Relaxed structures from a DFT study of an ordered monolayer of the phosphonic acid C6H7O3P (R-PO(OH)2 → RPO3H* + H*, R = phenyl, H* on a surface anion) on bare GaN(10-10)

They can include metastable forms, forms that only their symmetry keeps from distorting, and reference structures, such as a clean host or a free molecule. Many lattices were held, and may come from another functional. Learned potentials proposed many of the starting structures, and made any amorphous part.

A slab (12 C, 24 Ga, 14 H, 24 N, 6 O and 2 P atoms), relaxed in rev-vdW-DF2 with the first 24 atoms held:
82
Lattice="-8.053 1.5158 0 -0.3234 -6.0632 0 0 0 36" pbc="T T F"
N -2.652 -5.104 1
N -7.912 -2.072 1
N -5.12 -0.557 1
Ga -7.057 -3.647 1.248
Ga -4.265 -2.131 1.248
Ga -1.473 -0.616 1.248
Ga -1.551 -3.802 1.797
Ga -6.812 -0.77 1.797
Ga -4.02 0.746 1.797
N -5.271 -3.609 1.881
N -2.479 -2.093 1.881
N -7.74 0.939 1.881
N -1.259 -4.341 3.729
N -6.519 -1.309 3.729
N -3.727 0.207 3.729
Ga -0.334 -6.043 3.779
Ga -5.595 -3.012 3.779
Ga -2.803 -1.496 3.779
Ga -2.953 -4.549 4.622
N -6.677 -4.348 4.649
N -3.885 -2.832 4.649
Ga -8.214 -1.517 4.622
N -1.093 -1.316 4.649
Ga -5.422 -0.001 4.622
N -2.662 -5.098 6.491
Ga -6.981 -3.784 6.51
Ga -4.193 -2.265 6.512
N -7.911 -2.068 6.49
Ga -1.404 -0.748 6.504
N -5.122 -0.547 6.506
Ga -4.348 -5.298 7.444
Ga -1.562 -3.784 7.41
N -5.285 -3.58 7.447
N -2.492 -2.063 7.43
Ga -6.822 -0.76 7.433
N -7.753 0.955 7.418
N -1.257 -4.356 9.243
Ga -5.593 -3.004 9.3
Ga -2.801 -1.507 9.285
N -6.526 -1.308 9.31
Ga -0.016 0.002 9.258
N -3.716 0.204 9.318
N -6.683 -4.347 10.119
N -3.874 -2.858 10.136
N -1.089 -1.345 10.139
Ga -2.932 -4.539 10.214
Ga -0.187 -3.046 10.197
Ga -5.434 0.028 10.203
H -6.905 -4.17 11.119
H -3.883 -2.547 11.139
H -1.147 -1.037 11.135
O -2.479 -4.664 12.023
O -8.192 -2.098 11.99
O -5.381 -0.12 12.043
O -0.074 -0.061 12.398
P -1.036 -4.787 12.625
O -3.37 -1.605 12.609
H -6.666 -2.246 12.712
O -5.715 -2.463 12.951
P -4.754 -1.185 12.998
H -1.882 -2.36 14.047
H -4.06 -4.783 14.095
C -1.103 -4.361 14.367
C -4.895 -0.471 14.637
C -1.534 -3.09 14.784
C -4.274 0.762 14.893
H -8.031 1.3 14.958
C -0.657 -5.304 15.303
H -6.115 -2.071 15.444
C -5.616 -1.121 15.65
C -1.534 -2.778 16.143
C -4.684 -4.733 16.164
H -4.198 -3.775 16.36
H -1.874 -1.791 16.47
C -0.66 -4.98 16.662
C -5.698 -0.544 16.92
C -1.101 -3.722 17.08
C -5.067 0.675 17.177
H -0.309 -5.715 17.392
H -6.264 -1.051 17.705
H -1.106 -3.474 18.145
H -5.456 -4.938 18.172

A slab (12 C, 24 Ga, 14 H, 24 N, 6 O and 2 P atoms), relaxed in rev-vdW-DF2 with the first 24 atoms held:
82
Lattice="8.3763 4.5474 0 -2.4687 4.5474 0 0 0 36" pbc="T T F"
N 0.464 2.475 1
N 3.256 3.991 1
N 6.048 5.507 1
Ga 1.319 0.9 1.248
Ga 4.111 2.416 1.248
Ga 6.903 3.932 1.248
Ga -1.228 2.262 1.797
Ga 1.564 3.777 1.797
Ga 4.356 5.293 1.797
N -2.155 3.97 1.881
N 0.637 5.486 1.881
N 3.429 7.002 1.881
N -0.935 1.723 3.729
N 1.857 3.239 3.729
N 4.649 4.754 3.729
Ga -0.011 0.02 3.779
Ga 2.781 1.536 3.779
Ga 5.573 3.052 3.779
Ga 0.163 3.03 4.622
Ga 2.955 4.546 4.622
N -0.769 4.747 4.649
Ga 5.747 6.062 4.622
N 2.023 6.263 4.649
N 4.815 7.778 4.649
Ga 1.392 0.767 6.503
Ga 4.188 2.282 6.516
N 0.466 2.483 6.488
Ga 6.972 3.794 6.51
N 3.254 3.999 6.507
N 6.039 5.508 6.488
Ga 1.552 3.792 7.435
N -2.167 3.991 7.419
Ga 4.353 5.311 7.441
N 0.618 5.51 7.429
Ga 7.14 6.821 7.404
N 3.417 7.03 7.454
N -0.93 1.711 9.24
Ga -0.001 0.01 9.264
Ga 2.777 1.531 9.277
Ga 5.58 3.051 9.314
N 1.848 3.23 9.306
N 4.665 4.759 9.311
N -0.758 4.737 10.141
N 2.022 6.244 10.119
Ga 0.136 3.027 10.198
Ga 2.947 4.557 10.194
Ga 5.772 6.078 10.207
N 4.834 7.763 10.158
H -0.958 4.965 11.137
H 1.788 6.397 11.129
H 4.815 8.078 11.151
O 0.057 2.532 11.982
O 3.118 4.402 12.023
O 6.199 5.767 12.009
O 8.364 4.555 12.475
P -0.698 1.333 12.64
O 3.205 1.884 12.648
H 5.545 4.303 12.692
O 5.226 3.38 12.917
P 3.618 3.278 12.988
H -0.527 3.898 14.053
C -0.977 1.801 14.347
H 3.659 5.897 14.252
C 3.129 3.824 14.623
C -0.843 3.134 14.765
H 6.906 4.319 14.927
C 3.285 5.172 14.981
H 2.501 1.857 15.246
C 6.989 5.359 15.255
C 2.624 2.901 15.546
C -1.134 3.469 16.088
C 2.937 5.59 16.264
H -1.037 4.507 16.416
H 3.047 6.642 16.54
C 6.693 5.707 16.572
C 2.278 3.327 16.83
C 6.815 7.036 16.987
C 2.435 4.668 17.188
H 6.359 4.938 17.274
H 1.869 2.611 17.548
H 6.574 7.31 18.018
H 2.152 5.002 18.19

A slab (12 C, 24 Ga, 14 H, 24 N, 6 O and 2 P atoms), relaxed in rev-vdW-DF2 with the first 24 atoms held:
82
Lattice="-8.053 1.5158 0 -0.3234 -6.0632 0 0 0 36" pbc="T T F"
N -2.652 -5.104 1
N -7.912 -2.072 1
N -5.12 -0.557 1
Ga -7.057 -3.647 1.248
Ga -4.265 -2.131 1.248
Ga -1.473 -0.616 1.248
Ga -1.551 -3.802 1.797
Ga -6.812 -0.77 1.797
Ga -4.02 0.746 1.797
N -5.271 -3.609 1.881
N -2.479 -2.093 1.881
N -7.74 0.939 1.881
N -1.259 -4.341 3.729
N -6.519 -1.309 3.729
N -3.727 0.207 3.729
Ga -0.334 -6.043 3.779
Ga -5.595 -3.012 3.779
Ga -2.803 -1.496 3.779
Ga -2.953 -4.549 4.622
N -6.677 -4.348 4.649
N -3.885 -2.832 4.649
Ga -8.214 -1.517 4.622
N -1.093 -1.316 4.649
Ga -5.422 -0.001 4.622
N -2.67 -5.102 6.497
Ga -6.979 -3.777 6.508
Ga -4.197 -2.266 6.503
N -7.902 -2.057 6.504
Ga -1.404 -0.749 6.504
N -5.123 -0.549 6.492
Ga -1.564 -3.784 7.4
N -5.284 -3.576 7.448
N -2.5 -2.068 7.421
N -7.745 0.956 7.411
Ga -6.795 -0.75 7.458
Ga -4.046 0.751 7.459
Ga -0.329 -6.06 9.239
N -1.26 -4.361 9.235
Ga -5.583 -2.989 9.29
Ga -2.837 -1.502 9.261
N -3.793 0.182 9.319
N -6.476 -1.271 9.351
N -1.089 -1.363 10.079
Ga -2.944 -4.586 10.156
N -6.701 -4.292 10.151
N -3.863 -2.886 10.162
Ga -8.212 -1.55 10.158
Ga -5.504 0.076 10.466
H -1.23 -1.034 11.044
H -6.96 -3.952 11.092
H -3.9 -2.554 11.146
O -2.451 -5.218 11.866
O -8.009 -2.315 11.907
O -7.014 -0.059 12.073
O -4.574 0.386 12.146
O -2.942 -1.528 12.443
P -3.173 -0.024 12.641
P -7.661 -1.159 12.904
H -1.744 -1.907 13.103
H -6.28 -3.76 13.387
O -0.871 -2.145 13.653
H -2.25 -3.858 14.019
C -6.255 -3.148 14.293
C -6.762 -1.842 14.3
C -2.903 0.317 14.381
C -2.547 -4.587 14.769
H -3.764 -1.564 15.036
C -3.26 -0.643 15.34
H -5.379 -4.723 15.476
C -5.759 -3.701 15.478
C -6.756 -1.094 15.491
H -7.18 -0.087 15.501
C -2.221 -4.381 16.109
H -1.67 -3.48 16.394
C -5.764 -2.96 16.66
C -6.255 -1.651 16.664
C -2.946 -0.425 16.682
C -2.584 -5.331 17.066
H -3.225 -1.174 17.428
H -5.381 -3.409 17.581
H -6.256 -1.064 17.586
H -2.322 -5.178 18.117

A slab (6 C, 16 Ga, 7 H, 16 N, 3 O and 1 P atoms), relaxed in rev-vdW-DF2 with the first 16 atoms held:
49
Lattice="0.3234 6.0632 0 -5.2608 3.0316 0 0 0 36" pbc="T T F"
N -4.797 5.507 1
N -2.005 7.022 1
Ga -3.942 3.932 1.248
Ga -1.15 5.448 1.248
Ga -1.228 2.262 1.797
Ga -3.697 6.809 1.797
N -2.155 3.97 1.881
N -4.624 8.518 1.881
N -0.935 1.723 3.729
N -3.404 6.27 3.729
Ga -0.011 0.02 3.779
Ga -2.48 4.567 3.779
N -3.561 3.231 4.649
N -0.769 4.747 4.649
Ga -5.098 6.062 4.622
Ga -2.306 7.578 4.622
Ga -3.867 3.8 6.51
Ga -1.079 5.314 6.511
N -4.797 5.516 6.492
N -2.013 7.027 6.493
Ga -1.24 2.285 7.407
Ga -3.702 6.817 7.44
N -4.632 8.535 7.423
N -2.175 4.006 7.454
N -0.928 1.718 9.232
Ga 0.001 0.015 9.258
Ga -2.48 4.569 9.318
N -3.406 6.27 9.326
Ga -2.605 1.527 10.2
Ga 0.136 3.025 10.204
N -3.555 3.211 10.164
N -0.752 4.744 10.153
H -0.79 5.054 11.144
H -3.83 3.392 11.157
O -1.801 7.214 11.948
O 0.07 2.524 11.983
O -5.155 3.067 12.506
P -0.703 1.301 12.621
H -2.881 7.864 14.075
C -1.049 1.827 14.301
C -2.367 1.999 14.748
H -4.205 5.023 14.802
C 0.028 2.115 15.155
C -2.601 2.454 16.048
H -3.63 2.595 16.39
C -0.215 2.578 16.447
C -1.53 2.748 16.894
H -4.636 5.849 17.103
H -1.718 3.118 17.904

A slab (6 C, 16 Ga, 7 H, 16 N, 3 O and 1 P atoms), relaxed in rev-vdW-DF2 with the first 16 atoms held:
49
Lattice="5.5842 3.0316 0 -2.4687 4.5474 0 0 0 36" pbc="T T F"
N 0.464 2.475 1
N 3.256 3.991 1
Ga 1.319 0.9 1.248
Ga 4.111 2.416 1.248
Ga -1.228 2.262 1.797
Ga 1.564 3.777 1.797
N -2.155 3.97 1.881
N 0.637 5.486 1.881
N -0.935 1.723 3.729
N 1.857 3.239 3.729
Ga -0.011 0.02 3.779
Ga 2.781 1.536 3.779
Ga 0.163 3.03 4.622
Ga 2.955 4.546 4.622
N -0.769 4.747 4.649
N 2.023 6.263 4.649
Ga 1.399 0.77 6.509
Ga 4.176 2.277 6.509
N 0.472 2.487 6.493
N 3.241 3.991 6.494
Ga -1.235 2.273 7.4
N -2.166 3.989 7.409
Ga 1.554 3.794 7.453
N 0.62 5.516 7.463
N -0.929 1.71 9.231
Ga 5.579 3.039 9.247
Ga 2.78 1.538 9.323
N 1.854 3.241 9.337
Ga 0.131 3.018 10.206
Ga 2.981 4.563 10.208
N -0.768 4.728 10.151
N 2.038 6.25 10.151
H -1.048 4.911 11.139
H 2.038 6.584 11.141
O 0.115 2.499 11.99
O 3.426 4.284 11.985
O 3.114 7.566 12.43
P -0.708 1.306 12.615
H -0.56 3.837 14.086
C 4.643 4.758 14.343
C -0.808 3.047 14.795
H 4.216 2.706 14.888
C 4.296 3.738 15.241
C -1.023 3.342 16.142
H -0.929 4.374 16.489
C 4.073 4.043 16.584
C 4.205 5.36 17.034
H 3.804 3.246 17.282
H 4.029 5.597 18.086

A slab (6 C, 16 Ga, 7 H, 16 N, 3 O and 1 P atoms), relaxed in rev-vdW-DF2 with the first 16 atoms held:
49
Lattice="0.3234 6.0632 0 -5.2608 3.0316 0 0 0 36" pbc="T T F"
N -4.797 5.507 1
N -2.005 7.022 1
Ga -3.942 3.932 1.248
Ga -1.15 5.448 1.248
Ga -1.228 2.262 1.797
Ga -3.697 6.809 1.797
N -2.155 3.97 1.881
N -4.624 8.518 1.881
N -0.935 1.723 3.729
N -3.404 6.27 3.729
Ga -0.011 0.02 3.779
Ga -2.48 4.567 3.779
N -3.561 3.231 4.649
N -0.769 4.747 4.649
Ga -5.098 6.062 4.622
Ga -2.306 7.578 4.622
Ga -3.867 3.799 6.51
Ga -1.079 5.313 6.51
N -4.796 5.516 6.493
N -2.013 7.027 6.493
Ga -1.24 2.284 7.409
Ga -3.701 6.818 7.441
N -4.633 8.533 7.423
N -2.174 4.005 7.453
N -0.93 1.716 9.234
Ga -0.006 0.012 9.258
Ga -2.48 4.568 9.315
N -3.403 6.271 9.328
Ga -2.606 1.529 10.207
Ga 0.14 3.021 10.205
N -3.559 3.212 10.156
N -0.755 4.736 10.155
H -3.819 3.399 11.148
H -0.773 5.053 11.147
O -2.143 1.249 11.978
O 0.119 2.483 11.977
O -4.919 9.071 12.481
P -0.698 1.292 12.62
H -1.971 3.636 13.77
C -0.966 1.794 14.321
C -1.621 3.005 14.592
H -0.013 0.042 15.148
C -0.52 0.984 15.373
C -1.829 3.403 15.91
H -2.34 4.347 16.117
C -0.731 1.389 16.693
C -1.382 2.596 16.961
H -0.384 0.759 17.516
H -1.545 2.91 17.995

A slab (12 C, 40 Ga, 14 H, 40 N, 6 O and 2 P atoms), relaxed in rev-vdW-DF2 with the first 40 atoms held:
114
Lattice="-13.6372 -1.5158 0 -0.3234 -6.0632 0 0 0 36" pbc="T T F"
N -5.444 -6.62 1
N -13.497 -5.104 1
N -2.652 -5.104 1
N -10.705 -3.588 1
N -7.912 -2.072 1
Ga -12.642 -6.679 1.248
Ga -9.85 -5.163 1.248
Ga -7.057 -3.647 1.248
Ga -4.265 -2.131 1.248
Ga -1.473 -0.616 1.248
Ga -4.343 -5.317 1.797
Ga -12.396 -3.802 1.797
Ga -1.551 -3.802 1.797
Ga -9.604 -2.286 1.797
Ga -6.812 -0.77 1.797
N -10.855 -6.64 1.881
N -8.063 -5.125 1.881
N -5.271 -3.609 1.881
N -13.324 -2.093 1.881
N -2.479 -2.093 1.881
N -4.051 -5.856 3.729
N -12.104 -4.341 3.729
N -1.259 -4.341 3.729
N -9.312 -2.825 3.729
N -6.519 -1.309 3.729
Ga -11.179 -6.043 3.779
Ga -0.334 -6.043 3.779
Ga -8.387 -4.527 3.779
Ga -5.595 -3.012 3.779
Ga -2.803 -1.496 3.779
N -12.261 -7.38 4.649
Ga -5.745 -6.065 4.622
N -9.469 -5.864 4.649
Ga -2.953 -4.549 4.622
N -6.677 -4.348 4.649
Ga -11.006 -3.033 4.622
Ga -0.161 -3.033 4.622
N -3.885 -2.832 4.649
Ga -8.214 -1.517 4.622
N -1.093 -1.316 4.649
Ga -12.563 -6.829 6.53
N -5.439 -6.612 6.485
Ga -9.782 -5.293 6.512
N -13.493 -5.109 6.486
N -2.661 -5.098 6.489
Ga -6.977 -3.782 6.509
N -10.715 -3.577 6.512
Ga -4.19 -2.268 6.51
N -7.916 -2.072 6.484
Ga -1.399 -0.746 6.512
Ga -7.14 -6.814 7.39
Ga -4.348 -5.307 7.434
N -8.076 -5.096 7.432
Ga -12.43 -3.795 7.426
Ga -1.557 -3.787 7.41
N -5.281 -3.589 7.444
Ga -9.605 -2.255 7.411
N -13.35 -2.078 7.446
N -2.494 -2.066 7.434
N -10.854 -6.603 7.455
N -1.256 -4.333 9.234
N -6.521 -1.304 9.211
Ga -13.947 -7.541 9.338
N -4.047 -5.868 9.306
Ga -8.372 -4.566 9.284
N -12.12 -4.376 9.33
Ga -5.595 -3 9.288
N -9.286 -2.853 9.306
Ga -2.787 -1.511 9.287
Ga -11.198 -6.083 9.358
Ga -11.085 -2.91 9.952
Ga -5.752 -6.08 10.193
N -9.45 -5.892 10.189
Ga -2.938 -4.546 10.185
N -6.659 -4.362 10.165
N -3.884 -2.848 10.163
Ga -8.18 -1.528 10.19
N -11.939 -1.327 10.18
N -1.086 -1.325 10.176
Ga -0.193 -3.055 10.252
H -6.857 -4.102 11.148
H -9.478 -5.635 11.194
H -3.96 -2.55 11.156
H -1.293 -1.064 11.158
O -2.394 -4.979 11.908
O -7.606 -2.031 11.893
O -5.377 -0.75 11.899
O -0.198 -3.651 12.014
O -7.837 -5.681 12.744
P -1.624 -3.832 12.702
O -2.394 -2.543 12.731
P -6.762 -0.917 12.668
H -2.149 -0.298 13.93
H -7.547 -3.442 13.976
C -6.274 -1.697 14.206
C -1.285 -4.578 14.298
C -1.848 -5.816 14.642
C -6.811 -2.931 14.599
H -5.177 -6.186 14.67
H -13.645 -4.463 14.935
C -5.292 -1.072 14.991
C -0.454 -3.906 15.209
C -6.366 -3.531 15.779
C -1.257 -0.307 15.896
H -6.777 -4.499 16.076
C -4.858 -1.677 16.168
H -1.686 -1.278 16.154
C -13.829 -5.985 16.457
C -5.392 -2.909 16.561
C -0.755 -5.701 16.802
H -4.089 -1.192 16.773
H -13.172 -5.465 17.158
H -5.038 -3.389 17.476
H -0.218 -0.081 17.778

A slab (12 C, 40 Ga, 14 H, 40 N, 6 O and 2 P atoms), relaxed in rev-vdW-DF2 with the first 40 atoms held:
114
Lattice="-13.6372 -1.5158 0 -0.3234 -6.0632 0 0 0 36" pbc="T T F"
N -5.444 -6.62 1
N -13.497 -5.104 1
N -2.652 -5.104 1
N -10.705 -3.588 1
N -7.912 -2.072 1
Ga -12.642 -6.679 1.248
Ga -9.85 -5.163 1.248
Ga -7.057 -3.647 1.248
Ga -4.265 -2.131 1.248
Ga -1.473 -0.616 1.248
Ga -4.343 -5.317 1.797
Ga -12.396 -3.802 1.797
Ga -1.551 -3.802 1.797
Ga -9.604 -2.286 1.797
Ga -6.812 -0.77 1.797
N -10.855 -6.64 1.881
N -8.063 -5.125 1.881
N -5.271 -3.609 1.881
N -13.324 -2.093 1.881
N -2.479 -2.093 1.881
N -4.051 -5.856 3.729
N -12.104 -4.341 3.729
N -1.259 -4.341 3.729
N -9.312 -2.825 3.729
N -6.519 -1.309 3.729
Ga -11.179 -6.043 3.779
Ga -0.334 -6.043 3.779
Ga -8.387 -4.527 3.779
Ga -5.595 -3.012 3.779
Ga -2.803 -1.496 3.779
N -12.261 -7.38 4.649
Ga -5.745 -6.065 4.622
N -9.469 -5.864 4.649
Ga -2.953 -4.549 4.622
N -6.677 -4.348 4.649
Ga -11.006 -3.033 4.622
Ga -0.161 -3.033 4.622
N -3.885 -2.832 4.649
Ga -8.214 -1.517 4.622
N -1.093 -1.316 4.649
Ga -12.567 -6.828 6.525
N -5.445 -6.615 6.491
Ga -9.779 -5.29 6.512
N -13.493 -5.107 6.485
N -2.661 -5.099 6.488
Ga -6.979 -3.787 6.509
N -10.711 -3.574 6.517
Ga -4.189 -2.269 6.508
N -7.914 -2.071 6.488
Ga -1.401 -0.747 6.512
Ga -7.143 -6.817 7.408
N -10.856 -6.602 7.442
Ga -4.345 -5.313 7.434
N -8.079 -5.095 7.446
Ga -12.432 -3.789 7.421
Ga -1.558 -3.787 7.41
N -5.279 -3.595 7.425
Ga -9.601 -2.249 7.417
N -13.351 -2.075 7.443
N -2.493 -2.066 7.43
N -1.255 -4.333 9.233
N -6.526 -1.331 9.236
Ga -13.952 -7.54 9.338
Ga -11.213 -6.076 9.326
N -4.045 -5.878 9.306
Ga -8.37 -4.536 9.297
N -12.123 -4.366 9.323
Ga -5.59 -3.036 9.269
N -9.28 -2.823 9.332
Ga -2.785 -1.518 9.289
Ga -11.09 -2.899 9.945
N -3.883 -2.86 10.133
N -12.264 -7.379 10.173
Ga -5.75 -6.101 10.193
N -9.475 -5.861 10.172
Ga -2.939 -4.552 10.185
N -6.659 -4.391 10.154
Ga -8.181 -1.483 10.224
N -1.082 -1.325 10.174
Ga -0.192 -3.056 10.253
H -3.999 -2.608 11.134
H -9.606 -5.616 11.165
H -6.651 -4.049 11.151
H -1.3 -1.081 11.159
O -2.393 -4.946 11.914
O -5.363 -0.7 11.921
O -13.814 -5.175 12.017
O -7.781 -1.575 12.04
O -5.852 -3.173 12.475
P -6.307 -1.747 12.625
P -1.621 -3.788 12.687
O -2.348 -2.475 12.659
H -2.51 -6.282 13.951
H -5.643 -5.403 13.977
C -1.362 -4.476 14.324
C -6.363 -1.207 14.334
C -6.107 -6.053 14.722
C -1.944 -5.701 14.683
H -7.389 -2.999 14.99
H -0.173 -2.789 14.985
C -0.62 -3.747 15.265
C -6.956 -2.042 15.293
C -1.789 -6.183 15.985
C -6.118 -5.683 16.069
H -1.926 -1.071 16.262
H -5.651 -4.742 16.37
C -0.461 -4.241 16.559
C -6.975 -1.658 16.632
C -1.048 -5.458 16.92
C -6.715 -6.511 17.021
H -13.516 -5.19 17.289
H -7.441 -2.307 17.377
H -0.925 -5.841 17.936
H -6.722 -6.217 18.073

A slab (12 C, 40 Ga, 14 H, 40 N, 6 O and 2 P atoms), relaxed in rev-vdW-DF2 with the first 40 atoms held:
114
Lattice="-2.1454 10.6106 0 -8.053 1.5158 0 0 0 36" pbc="T T F"
N -2.328 0.959 1
N -7.589 3.991 1
N -4.797 5.507 1
N -2.005 7.022 1
N -7.266 10.054 1
Ga -6.734 2.416 1.248
Ga -3.942 3.932 1.248
Ga -1.15 5.448 1.248
Ga -6.411 8.479 1.248
Ga -3.619 9.995 1.248
Ga -1.228 2.262 1.797
Ga -6.489 5.293 1.797
Ga -3.697 6.809 1.797
Ga -8.957 9.841 1.797
Ga -6.165 11.357 1.797
N -4.948 2.455 1.881
N -2.155 3.97 1.881
N -7.416 7.002 1.881
N -4.624 8.518 1.881
N -9.885 11.549 1.881
N -0.935 1.723 3.729
N -6.196 4.754 3.729
N -3.404 6.27 3.729
N -8.665 9.302 3.729
N -5.873 10.818 3.729
Ga -0.011 0.02 3.779
Ga -5.272 3.052 3.779
Ga -2.48 4.567 3.779
Ga -7.74 7.599 3.779
Ga -4.948 9.115 3.779
Ga -2.63 1.514 4.622
N -6.354 1.715 4.649
N -3.561 3.231 4.649
Ga -7.89 4.546 4.622
Ga -5.098 6.062 4.622
N -8.822 6.263 4.649
Ga -2.306 7.578 4.622
N -6.03 7.778 4.649
N -3.238 9.294 4.649
Ga -7.567 10.609 4.622
N -2.344 0.963 6.491
Ga -6.653 2.277 6.513
Ga -3.874 3.793 6.516
N -7.586 3.991 6.484
Ga -1.076 5.314 6.509
N -4.803 5.513 6.511
N -2.008 7.026 6.485
Ga -6.332 8.337 6.526
Ga -3.548 9.862 6.51
N -7.257 10.06 6.489
Ga -1.238 2.273 7.398
N -2.172 3.994 7.433
Ga -6.518 5.308 7.415
Ga -3.696 6.844 7.412
N -7.442 7.018 7.438
N -4.627 8.556 7.449
Ga -8.957 9.855 7.406
Ga -6.174 11.36 7.449
N -9.893 11.572 7.423
N -4.959 2.477 7.466
N -0.928 1.717 9.22
N -8.663 9.305 9.229
Ga -0.007 0.007 9.268
Ga -5.264 3.025 9.325
Ga -2.459 4.54 9.282
N -6.202 4.72 9.317
N -3.374 6.25 9.307
Ga -7.713 7.618 9.328
N -5.883 10.813 9.327
Ga -4.972 9.091 9.35
Ga -5.17 6.194 9.946
Ga -2.601 1.496 10.189
N -6.353 1.691 10.182
N -3.543 3.208 10.183
Ga -7.918 4.53 10.21
N -8.808 6.249 10.165
Ga -2.28 7.591 10.198
N -6.032 7.771 10.166
N -3.227 9.282 10.165
Ga -7.581 10.573 10.24
H -6.596 1.922 11.164
H -3.556 3.473 11.187
H -9.009 6.5 11.151
H -3.281 9.585 11.158
O -2.045 1.063 11.912
O -7.848 3.832 11.942
O -1.732 7.123 11.919
O -7.578 9.951 11.99
P -1.211 2.182 12.672
O -1.943 3.499 12.679
P -8.997 9.796 12.691
O -9.755 11.09 12.692
H -1.263 5.576 13.852
H -4.68 10.724 14.224
C -0.847 1.469 14.274
C -8.622 9.103 14.301
H -7.126 4.19 14.578
C -8.859 7.752 14.593
C -1.679 0.472 14.801
C -7.783 3.423 14.997
H -7.881 10.999 15.04
C -8.046 9.942 15.267
C -8.51 7.246 15.848
C -3.532 10.524 16.045
H -8.699 6.194 16.074
C -7.496 2.859 16.24
H -4.173 9.734 16.445
C -7.694 9.427 16.514
C -0.269 0.344 16.763
H -6.617 3.192 16.797
C -7.925 8.079 16.804
H -7.242 10.082 17.263
H -2.178 10.502 17.728
H -7.651 7.678 17.782
